First-principles data

K2Ni3ZrF12 (R-3m) was studied in r2SCAN, where its largest local magnetic moment (spin contribution) equals 1.760 μ_B. CoSO4 (Cmcm) (-1.2% biaxial strain in the (100) plane) was studied in PBE, where its largest local magnetic moment (spin contribution) equals 2.504 μ_B, its E_strained − E_unstrained equals 1.270 meV per atom and its average of the two in-plane principal stresses (tension taken as positive) equals -1.360 GPa. When unstrained CoSO4 (α, Cmcm) is measured, the ordered moment is 3.3 μB (for Co, 4.2 K). Within HSEsol, a 2D sheet of HfMoSe₂Te₂ (remark: doubtful: differences from other cells or methods may come from unequal k-meshes, smearings or other settings) is found to have a largest local magnetic moment (spin contribution) of 1.541 μ_B. cubic V₆Co₇Ge₁₆ (Fm3̄m) was studied in PBE, where its largest local magnetic moment (spin contribution) equals 1.360 μ_B. trigonal LiMn₂F₆ (P321) was studied in PBE+U, where its largest local magnetic moment (spin contribution) equals 4.630 μ_B. Within PBE+D3(BJ), VPtSSe3 (Pm) is found to have a largest local magnetic moment (spin contribution) of 1.055 μ_B. Within r2SCAN, a 2D sheet of MnBi₂S₄ is found to have a largest local magnetic moment (spin contribution) of 4.301 μ_B. Within HSE06, rhombohedral Sc₂RuFeO₆ (R3) (remark: doubtful) is found to have a largest local magnetic moment (spin contribution) of 4.146 μ_B. MoOS (F-43m) (+5.4% shear strain between [001] and [110]) was studied in PBE0@PBE, where its largest local magnetic moment (spin contribution) equals 1.696 μ_B. Within r2SCAN, orthorhombic CsFeInF₆ (Imma) is found to have a largest local magnetic moment (spin contribution) of 3.690 μ_B. Within PBEsol, M'-type DyTaO₄ ((010)-plane biaxial strain: +2%) is found to have a largest local magnetic moment (spin contribution) of 4.842 μ_B, an E_strained − E_unstrained of 9.449 meV per atom and an average of the two in-plane principal stresses (tension taken as positive) of 6.259 GPa. Within r2SCAN, a 2D sheet of CoNiBr₄ is found to have a largest local magnetic moment (spin contribution) of 2.588 μ_B.